DFT results

RPA@r2SCAN predicts that TiPdGe (space group P-6m2) has a formation enthalpy of -0.66 eV per atom.
BLYP gives CdN₂Zr (space group P3m1) a direction-averaged hole mass mh (harmonic mean) of 0.431 m0.
DFT-r2SCAN predicts that AsLu₂Te (space group P3m1) has a ρ of 9.120 g/cm³, a mean nearest-neighbour distance of 2.872 Å, a lattice parameter a of 4.086 Å and a unit-cell edge length c of 27.82 Å.
SOGGA predicts that Ti4MnSe8 (space group C2/m) (remark: doubtful: it includes the strain energy of another functional's geometry) has a formation enthalpy of -1.08 eV per atom.